First-principles data

We ran rev-vdW-DF2 on tetragonal CdAt2 (I-42d, No. 122) and found that its theoretical band gap E_g is 1.40 eV.
We ran HISS on tetragonal InPtAl5 (P4/mmm, No. 123) and found that its theoretical band gap E_g is 0.00 eV.
We ran r2SCAN meta-GGA on triclinic Na2AsPS4 (P1, No. 1) (+2% strain along the [001] axis, no transverse cell relaxation) and found that its theoretical band gap E_g is 1.81 eV.
When Cd3STe2 (Cmc21) is calculated with DFT (PBEsol), the theoretical band gap E_g is 0.78 eV.
When trigonal Sc3As2S (P-3m1, No. 164) (+3.6% (0001) biaxial strain) is calculated with HSE12, the theoretical band gap E_g is 0.00 eV.
When tetragonal CaFe2Al3 (P4/mmm, No. 123) ([110]–[001] shear strain: +2.25%) is calculated with rev-vdW-DF2, the theoretical band gap E_g is 0.00 eV.
When cubic Cs2NaSbBr6 (Fm-3m, No. 225) is calculated with DFT (PBEsol), the theoretical band gap E_g is 2.38 eV.
When MgBe5S2Te4 (P3m1) (+1.5% uniaxial strain along [0001]) is calculated with TPSSh, the theoretical band gap E_g is 1.29 eV.
We ran DFT (PBEsol) on rhombohedral Zr3N2 (R-3m, No. 166) (-2.4% [1-100] uniaxial strain) and found that its theoretical band gap E_g is 0.00 eV.
We ran r2SCANh on rhombohedral SrLaNS (R3m, No. 160) and found that its theoretical band gap E_g is 2.61 eV.
When orthorhombic S (Cmme, No. 67) is calculated with MN12-SX, the theoretical band gap E_g is 1.29 eV. Experimentally, S (native sulfur, Fddd) has a band gap of 2.6 eV (approximate).
When hexagonal Zr3Ru2NiGa3 (P-62m, No. 189) is calculated with r2SCAN meta-GGA, the theoretical band gap E_g is 0.00 eV.
When rhombohedral NaAsF6 (R-3, No. 148) is calculated with HSE06@PBE, the theoretical band gap E_g is 7.58 eV.
When monoclinic Ba4RhAsBr2 (P2/m, No. 10) is calculated with HSE06 hybrid DFT, the theoretical band gap E_g is 1.25 eV.
When 3R-NbS2 ((0001) in-plane biaxial strain of +1%, no out-of-plane cell relaxation) is calculated with LDA+SOC, the theoretical band gap E_g is 0.00 eV. Measurements on unstrained NbS2 (phase not stated) find a band gap of 0 eV (a metal, no gap).
When rhombohedral Y2In2GaN5 (R-3m, No. 166) (-1.5% (10-10) biaxial strain) is calculated with DFT (PBEsol), the theoretical band gap E_g is 1.31 eV.
We ran HSE06 hybrid DFT on CdZnS2 (P-4m2) and found that its theoretical band gap E_g is 2.37 eV.
We ran r2SCAN-L on tetragonal CuAuIn2 (P4/mmm, No. 123) (at 10 GPa) and found that its theoretical band gap E_g is 0.00 eV.
When full-Heusler TiCo2Ga is calculated with r2SCAN+SOC, the theoretical band gap E_g is 0.00 eV.
When ScSi2 (P6/mmm) is calculated with HSE06 hybrid DFT, the theoretical band gap E_g is 0.00 eV.
When tetragonal Tl2HgSiSe4 (I-42m, No. 121) ([110]–[001] shear strain: +2.4%) is calculated with DFT (PBEsol), the theoretical band gap E_g is 0.64 eV.
When tetragonal CsSn2F5 (I4/mmm, No. 139) (lattice parameters set to CsPb2F5 values) is calculated with HISS, the theoretical band gap E_g is 4.33 eV.
When Hf3NbC4 (Cmmm) is calculated with SOGGA, the theoretical band gap E_g is 0.00 eV.
We ran MS1 on monoclinic InB3N4 (Cm, No. 8) (+0.5% (001) biaxial strain) and found that its theoretical band gap E_g is 1.01 eV.
We ran HSE06 hybrid DFT on monoclinic Cd2Zn (C2/m, No. 12) and found that its theoretical band gap E_g is 0.00 eV.
When rhombohedral SnGe2Si2 (R3m, No. 160) is calculated with HISS, the theoretical band gap E_g is 0.87 eV.
When PbO2 (I41/amd) (-1.5% biaxial strain in the (100) plane) is calculated with r2SCAN meta-GGA, the theoretical band gap E_g is 0.30 eV. In experiments on unstrained PbO2 (β, P42/mnm), the optical gap is 1.7 eV.
When orthorhombic ReNi2 (Cmcm, No. 63) is calculated with mBEEF, the theoretical band gap E_g is 0.00 eV.
We ran HSE06 hybrid DFT on cubic RhIr7 (Fm-3m, No. 225) and found that its theoretical band gap E_g is 0.00 eV.
We ran DFT (PBEsol) on hexagonal SrP (P-6m2, No. 187) and found that its theoretical band gap E_g is 0.42 eV.
When CaCuO2 (P4/mmm) (+0.75% uniaxial strain along [110]) is calculated with HSE06 hybrid DFT, the theoretical band gap E_g is 0.00 eV. As measured, unstrained CaCuO2 (P4/mmm) has a band gap of 1.5 eV.
We ran r2SCAN meta-GGA on monoclinic Pt8PdAu3 (C2/m, No. 12) and found that its theoretical band gap E_g is 0.00 eV.